According to PET-OMAD-S+D3(BJ) (machine-learned potential), a beryllium substitutional on zinc in chalcopyrite ZnGeAs2 (1 in every 8 substituted) has a substitution energy of -0.1 eV.
According to PET-MAD-S 1.6 (machine-learned potential), ZrPtSi (space group P63mc) has an elastic stiffness coefficient c44 of 102.2 GPa, a Poisson's ratio (Voigt–Reuss–Hill average) of 0.299, a longitudinal wave speed cL in a polycrystal of 5.218 km s⁻¹, a polycrystalline transverse sound velocity of 2.796 km s⁻¹ and a Debye temperature from elastic wave velocities of 361.1 K.
At the r2SCAN+D4 level, 21R-SiC (space group R3m) shows a calculated largest spacing between adjacent energy levels near the Fermi level of 2.211 eV and a calculated energy gap between occupied and unoccupied states of 2.211 eV. When it is measured, the band gap is 2.86 eV (21R, exciton energy gap, at 4.2 or 6 K).
According to r²SCAN, the neutral nitrogen vacancy (site 3 of 3) in Mg2MnGaN4 (space group Pmn21) (32-atom simulation cell) has a net spin magnetisation per cell of 9 Bohr magnetons and a largest local magnetic moment (spin contribution) of 2.334 Bohr magnetons.
According to GGA-PBEsol, a gallium substitutional on copper (site 2 of 3) in η2-AlCu (20% Ga-doped) has an electronic density of states near the Fermi level (within about 0.4 eV) of 0.295 states/eV per atom.
At the HISS level, In4GeS3(100) surface (space group Pmmn) (5.5 Å thick layer) (remark: doubtful: this k-mesh is coarse for a metal) shows an IP of 5.1 eV.
At the r²SCAN level, a vanadium substitutional on molybdenum (site 4 of 4) in W5Mo7 (space group P2/m) (1 in every 14 substituted) shows an a of 5.466 Å, a length of lattice vector b of 4.455 Å, a length of lattice vector c of 7.712 Å, a mean dopant-site bond length (CN = 8) of 2.716 Å and a ΔV/V (per-atom volumes) of -0.667 %.
According to r²SCAN, MgCrAlO4 (space group Imma) has a formation energy per atom of -2.7 eV per atom.
According to OFR2, TiHf5Zr3 (space group P-62m) has a V/N of 21 Å³/atom.
At the HSE level, the (100) surface of BaLaBi (space group I4/mmm) (9.9 Å film) shows a work function φ of 2.4 eV.
At the r2SCAN+D3(BJ) level, TaMoS2Se2 (space group Pmc21) shows an a of 3.321 Å, a length of lattice vector b of 5.747 Å and a length of lattice vector c of 12.68 Å.
According to HSE, LaRhPdSbAs (space group P4/nmm) (remark: doubtful: it includes the strain energy of another functional's geometry) has a formation energy per atom of -1.2 eV per atom.
According to GGA-PBEsol, Sc2Rh4Pt2B (space group I4/mmm) has an elastic stiffness coefficient c33 of 348.9 GPa, an elastic stiffness coefficient c44 of 101.5 GPa, a Poisson's ratio (Voigt–Reuss–Hill average) of 0.306, a longitudinal wave speed cL in a polycrystal of 5.497 km s⁻¹, a polycrystalline transverse sound velocity of 2.909 km s⁻¹ and a Debye temperature from elastic wave velocities of 400.7 K.
According to MACE-MPA-0 (machine-learned potential), a selenium substitutional on tellurium in SrTeO3 (space group P21/c) (1 in every 8 substituted) has a substitution energy of 0.4 eV.
At the HSE level, ζ-V4C3(10-11) surface (5.0 Å thick layer) (remark: doubtful: it includes the strain energy of another functional's geometry) shows a γ_surf of 3.6 J m-2.
At the r²SCAN level, Ca substituting for Ba (9-fold site) in Ba3SrPt2O9 (space group P-3m1) (1 in 6) shows a substitution energy of 1.0 eV.
At the r2SCAN+D3(BJ)-ATM level, the neutral titanium vacancy (14-fold site) in Ti5GaSi2 (space group I4/mcm) (32 atoms per supercell, pure elements as reference) (remark: doubtful: it includes the strain energy of another functional's geometry) shows a formation energy E_f of 3.1 eV.
According to GGA-PBEsol, YAu2Al3 (space group P6/mmm) has an electronic density of states near the Fermi level (within about 0.4 eV) of 0.276 states/eV per atom.
According to r2SCAN+rVV10, Ti5Ni3(110) surface (space group P4/mmm) (4.2 Å thick layer) has a work function φ of 4.0 eV.
At the GGA-PBEsol level, Co5Cu(11-20) surface (space group P-6m2) (4.9 Å thick layer) shows a work function φ of 4.6 eV.
According to r2SCAN+rVV10, AgSnSb (space group P3m1) has a V/N of 25 Å³/atom.
According to BEEF-vdW, Ta2RuPt (space group C2/m) (remark: doubtful: it includes the strain energy of another functional's geometry) has a formation energy per atom of -0.4 eV per atom.
According to r2SCAN+D3(BJ)+SOC, TiTa2WN4(11-20) surface (space group P3m1) (4.3 Å thick layer) has a work function φ of 4.2 eV.
According to r²SCAN, neutral antisite selenium on the indium sublattice (site 1 of 3) in a sheet of In7GaSe8 (32-atom simulation cell) (remark: doubtful) has an IP of 6.2 eV.